Formula, System, Functional, P Hirshfeld charge [e], Least positive Hirshfeld charge on one methylamido ligand [e], Most positive Hirshfeld charge on one methylamido ligand [e]
gaseous P(NHMe)3, name: tris(methylamino)phosphine, ωB97X-D3(BJ), 0.19, -0.07, -0.05